- monoclinic HfO2(010) between W(110) electrodes with 5.6 more O per nm², W atom (bonded to 14 W at 2.69 to 3.18 Å; 4.4 Å into the electrode from the electrode's outer plane) in a stack: PBEsol ΔSCF on r2SCAN geometries (remark: atoms' shifts narrowly missed their lab check; one small model of the interface) W 4f7/2 binding energy relative to the Fermi level, calibrated to one measured line 31.14 eV, XPS binding-energy shift of W 4f referenced to the average line in the electrode's interior 0.00 eV, initial-state contribution to the W 4f core-level shift relative to the mean line inside the electrode 0.00 eV, final-state (screening) contribution to the W 4f binding-energy shift, referenced to the electrode-interior average 0.00 eV
- reaction Mo((CH3)3CNH)N* → MoN* + (CH3)3CNH* on Mo/N-terminated β-Mo2N(001): rev-vdW-DF2 (remark: this method puts whole depositions too far uphill) reaction energy at infinite separation of the adsorbed species 0.60 eV